First-principles data

Crystal & Symmetry & Functional & Bulk modulus K [GPa] \\
\hline
Mo$_{4}$TaSc & F-43m & HSE & 218 \\